First-principles data

Crystal	System	Functional	Result
first TS in the Si-O bond-breaking reaction of OH⁻(aq) with the SiO2 model cluster Si(OH)2F-OSi(OH)3	4 further explicit waters, etchant at 1 mol/L, associative path; at this point: Si-O forms and H transfer	B3LYP-D4/C-PCM	Si-O distance (bond to the leaving group) 1.667 Å; magnitude of the imaginary frequency 728 cm-1; Si-O distance (forming bond) 1.924 Å; angle between the forming bond and the bond to the leaving group 88 degrees
first transition state in the aqueous cleavage of the Si-O bond of Si(OH)2-O in the ring Si(OH)2O(SiH2O) (a cluster model of strained SiO2) by HF with H3O⁺	3 further explicit waters, etchant at 1 mol/L, its parts already together, associative path; at this point: Si-F forms and 2 H transfers	B3LYP-D4/C-PCM	Si-O distance (bond to the leaving group) 1.692 Å; magnitude of the imaginary frequency 120 cm-1; Si-F distance (forming bond) 2.378 Å; angle between the forming bond and the bond to the leaving group 171 degrees